First-principles data

bare Cu(111), etch step CCl4(g) → CCl3 (on 3 Cu) + Cl (on 3 Cu), where the CCl3 is held only through its Cl, with no bond from its C to the surface (CCl4 breaking its C-Cl bond), 0.88 nm² cell by r²SCAN+rVV10 => Cl-C separation at the saddle point (bond broken in the reaction) 2.08 Å, lower-bound estimate of the imaginary harmonic frequency at the transition state 160 1/cm
InGaZnO4 (space group P2/m), Mg on Zn's site next to Zn on Ga's site, Ga and Zn ordered in rows, charge -1, atom: O with 1 Ga at 1.85 Å, 1 Mg at 1.94 Å and 2 Zn at 1.95 to 2.34 Å, 1.9 Å from the defect by PBEsol ΔSCF on r²SCAN geometries (remark: such values missed their lab check) => O 1s binding energy shift with respect to the corresponding site in the pristine bulk -0.95 eV, ΔE<sub>B</sub>(O 1s) relative to the perfect-crystal O site average -0.85 eV